Within r2SCAN+rVV10, tricarbonyl(trimethylenemethane)ruthenium adsorbed on a full inhibitor layer of butanethiol (bound by BuSH → C4H9S* + ½ H2; 5.9 per nm²) on clean Mo(110) (1.54 nm² of surface per supercell) is found to have a shortest distance from the molecule's O to an inhibitor's H of 2.59 angstrom, a precursor Ru height above the top non-hydrogen atom of the undisturbed layer of 3.7 angstrom and a net charge of the adsorbed molecule by Bader charge analysis of -0.01 e.